{"formula": "FNZr", "sg": "#14", "xc": "r²SCAN+rVV10", "rigidity modulus [GPa]": 69, "Young's modulus E [GPa]": 181}
{"formula": "Ac₂LiNbO₆", "sg": "#14", "xc": "r2SCAN", "rigidity modulus [GPa]": 58, "Young's modulus E [GPa]": 143}
{"formula": "AlCo₃Nb₂₀Pt₆", "sg": "#6", "xc": "r2SCAN", "rigidity modulus [GPa]": 97, "Young's modulus E [GPa]": 253}
{"formula": "LiORb", "sg": "#129", "xc": "r²SCAN+rVV10", "rigidity modulus [GPa]": 24, "Young's modulus E [GPa]": 57}
{"formula": "ErNiSc", "sg": "#6", "xc": "r2SCAN", "rigidity modulus [GPa]": 23, "Young's modulus E [GPa]": 62}
{"formula": "Cd₂₈Li₃Se₃₂V", "sg": "#160", "xc": "r²SCAN+rVV10", "rigidity modulus [GPa]": 13, "Young's modulus E [GPa]": 36}
{"formula": "Bi2NiO6", "sg": "P-31m", "xc": "r²SCAN+U", "rigidity modulus [GPa]": 52, "Young's modulus E [GPa]": 138}
{"formula": "GdO₆TaTi", "sg": "#14", "xc": "r2SCAN", "rigidity modulus [GPa]": 97, "Young's modulus E [GPa]": 248}
{"formula": "Hf₂MgN₂O", "sg": "#129", "xc": "r2SCAN", "rigidity modulus [GPa]": 155, "Young's modulus E [GPa]": 383}
{"formula": "LiTa2S6", "sg": "P-31m", "xc": "r²SCAN+D4", "rigidity modulus [GPa]": 17, "Young's modulus E [GPa]": 43}
{"formula": "Si₃W₅", "sg": "#129", "xc": "r2SCAN", "rigidity modulus [GPa]": 177, "Young's modulus E [GPa]": 436}
{"formula": "Cu3Au-type Pt₃Ti", "xc": "r2SCAN", "rigidity modulus [GPa]": 119, "Young's modulus E [GPa]": 308}
{"formula": "AlInN₄SnZn", "sg": "#7", "xc": "r2SCAN", "rigidity modulus [GPa]": 79, "Young's modulus E [GPa]": 204}
{"formula": "CuN₅Ta₂Zn₂", "sg": "#36", "xc": "r2SCAN", "rigidity modulus [GPa]": 52, "Young's modulus E [GPa]": 140}
{"formula": "C₄Cs₆Pd₃", "sg": "#148", "xc": "r2SCAN", "rigidity modulus [GPa]": 10, "Young's modulus E [GPa]": 27}
{"formula": "Pd₂SnY", "sg": "#225", "xc": "r2SCAN", "rigidity modulus [GPa]": 21, "Young's modulus E [GPa]": 58}